Formula & Symmetry & System & Method & Remark & Result \\
\hline
h-BN & - & Gd$_{\mathrm{B}}$ & G0W0@r2SCAN + r2SCAN+rVV10 relaxation energies & may be too deep; the host's gap may be too narrow; not converged with the cell's size; not checked against measurements; 4f levels left out & transition level above valence band (0/-1) 5.63 eV \\
α-Al2O3 & R-3c & vacancy of Al, net spin 2 μB at charge -1 and 1 μB at charge -2, in a metastable form at charge -1 & HISS & this method missed its lab check & transition level above valence band (-1/-2) 2.17 eV; transition level below conduction band (-1/-2) 7.28 eV \\